DFT results

Sc2SiO7C (P-1), electrons as charge carriers
functional: r2SCAN + SOC
thermopower at 300 K for a doping level of 1e+18 cm⁻³: -721 uV/K
thermopower at 300 K for a doping level of 1e+19 cm⁻³: -523 uV/K
thermopower at 300 K for a doping level of 1e+20 cm⁻³: -325 uV/K
thermopower at 300 K for a doping level of 1e+21 cm⁻³: -132 uV/K

ZrPbO3 (Pbam), electrons as charge carriers
functional: r2SCAN + SOC
thermopower at 300 K for a doping level of 1e+18 cm⁻³: -391 uV/K
thermopower at 300 K for a doping level of 1e+19 cm⁻³: -202 uV/K
thermopower at 300 K for a doping level of 1e+20 cm⁻³: -68 uV/K
thermopower at 300 K for a doping level of 1e+21 cm⁻³: -19 uV/K

BeMgTe2 (Pmn2_1), hole-type charge carriers
functional: HSE06 + SOC
thermopower at 300 K for a doping level of 1e+18 cm⁻³: 413 uV/K
thermopower at 300 K for a doping level of 1e+19 cm⁻³: 226 uV/K
thermopower at 300 K for a doping level of 1e+20 cm⁻³: 95 uV/K
thermopower at 300 K for a doping level of 1e+21 cm⁻³: 31 uV/K

BaPdO3 (P63mc), holes
functional: HSE06 + SOC
thermopower at 300 K for a doping level of 1e+18 cm⁻³: 767 uV/K
thermopower at 300 K for a doping level of 1e+19 cm⁻³: 568 uV/K
thermopower at 300 K for a doping level of 1e+20 cm⁻³: 370 uV/K
thermopower at 300 K for a doping level of 1e+21 cm⁻³: 170 uV/K

NbSbO4 (Pna21), holes
functional: r2SCAN + SOC
thermopower at 300 K for a doping level of 1e+18 cm⁻³: 689 uV/K
thermopower at 300 K for a doping level of 1e+19 cm⁻³: 490 uV/K
thermopower at 300 K for a doping level of 1e+20 cm⁻³: 292 uV/K
thermopower at 300 K for a doping level of 1e+21 cm⁻³: 97 uV/K

CdMgGe2P4 (I-4), hole-type charge carriers
functional: HSE06 + SOC
thermopower at 300 K for a doping level of 1e+18 cm⁻³: 435 uV/K
thermopower at 300 K for a doping level of 1e+19 cm⁻³: 259 uV/K
thermopower at 300 K for a doping level of 1e+20 cm⁻³: 142 uV/K
thermopower at 300 K for a doping level of 1e+21 cm⁻³: 57 uV/K

Sn2CdBeP4 (I-4), hole-type charge carriers
functional: HSE06 + SOC
thermopower at 300 K for a doping level of 1e+18 cm⁻³: 452 uV/K
thermopower at 300 K for a doping level of 1e+19 cm⁻³: 266 uV/K
thermopower at 300 K for a doping level of 1e+20 cm⁻³: 119 uV/K
thermopower at 300 K for a doping level of 1e+21 cm⁻³: 46 uV/K

yavapaiite-type BaTiP2O8, electrons as charge carriers
functional: HSE06 + SOC
thermopower at 300 K for a doping level of 1e+18 cm⁻³: -726 uV/K
thermopower at 300 K for a doping level of 1e+19 cm⁻³: -528 uV/K
thermopower at 300 K for a doping level of 1e+20 cm⁻³: -330 uV/K
thermopower at 300 K for a doping level of 1e+21 cm⁻³: -133 uV/K

BaZn2O3 (Immm), holes
functional: HSE06 + SOC
thermopower at 300 K for a doping level of 1e+18 cm⁻³: 616 uV/K
thermopower at 300 K for a doping level of 1e+19 cm⁻³: 418 uV/K
thermopower at 300 K for a doping level of 1e+20 cm⁻³: 226 uV/K
thermopower at 300 K for a doping level of 1e+21 cm⁻³: 64 uV/K

ZnC2O4N4H6 (Pc), holes
functional: HSE06 + SOC
thermopower at 300 K for a doping level of 1e+18 cm⁻³: 648 uV/K
thermopower at 300 K for a doping level of 1e+19 cm⁻³: 451 uV/K
thermopower at 300 K for a doping level of 1e+20 cm⁻³: 266 uV/K
thermopower at 300 K for a doping level of 1e+21 cm⁻³: 130 uV/K

LaO4N (Pcca), electrons as charge carriers
functional: r2SCAN + SOC
remark: The electrons are so heavy that they may hop rather than move in bands, which the calculation assumes
thermopower at 300 K for a doping level of 1e+18 cm⁻³: -776 uV/K
thermopower at 300 K for a doping level of 1e+19 cm⁻³: -577 uV/K
thermopower at 300 K for a doping level of 1e+20 cm⁻³: -379 uV/K
thermopower at 300 K for a doping level of 1e+21 cm⁻³: -181 uV/K

Cd2HgSe3 (Cc), hole-type charge carriers
functional: r2SCAN + SOC
remark: The undoped crystal's own electrons and holes change the coefficient by 10 μV/K or more up to 10¹⁸ per cm³ at 600 K and up to 10¹⁹ at 900 K, and the second set's often at heavier doping and lower temperature too. Those values, of which some even have their sign reversed, hang on the gap, and on giving electrons and holes the same relaxation time. r2SCAN usually makes a gap too narrow. HSE06 gives these bands a gap of 0.81 eV
thermopower at 300 K for a doping level of 1e+18 cm⁻³: 500 uV/K
thermopower at 300 K for a doping level of 1e+19 cm⁻³: 304 uV/K
thermopower at 300 K for a doping level of 1e+20 cm⁻³: 132 uV/K
thermopower at 300 K for a doping level of 1e+21 cm⁻³: 51 uV/K